DFT results

BaYCuNiO5 [P4mm], neutral vacant Y site (VY), pure-element reservoirs, 36-atom supercell | hybrid DFT (HSE06) (remark: doubtful: it includes the strain energy of another functional's geometry) | E_f: 11.19 eV